When the band of the Si-O stretch of OH bonded to Si (mixed with the motion of the slab's own bonds; the higher in wavenumber of 2 such; 2 modes per cell) at the reacting site after the step Ru(chd)(CO)3 → Ru(chd)(CO)2* + CO (chd = 1,3-cyclohexadiene) on OH-terminated α-cristobalite SiO₂(101) with 4.9 single Si-OH groups per nm² (1.6 nm² cell) is calculated with r²SCAN+rVV10 (remark: such values missed their lab check in r2SCAN+rVV10; the product may have lower forms), the harmonic wavenumber of the band's lowest mode is 965 cm-1 and the harmonic wavenumber of the band's highest mode is 969 cm-1. When the band of the Ru-C stretch of CH bonded to two C and Ru (2 modes per cell) at the reacting site after the step O-H* + Ru(EtCp)(dmpd) → O-Ru(EtCp)* + Hdmpd (dmpd = 2,4-dimethylpentadienyl) on hydroxylated monoclinic HfO2(-111), with 2.3 terminal OH and 2.3 bridging OH per nm² (1.3 nm² cell) is calculated with r²SCAN+rVV10 (remark: such values missed their lab check in r2SCAN+rVV10; the product may have lower forms), the harmonic wavenumber of the band's lowest mode is 420 cm-1 and the harmonic wavenumber of the band's highest mode is 441 cm-1.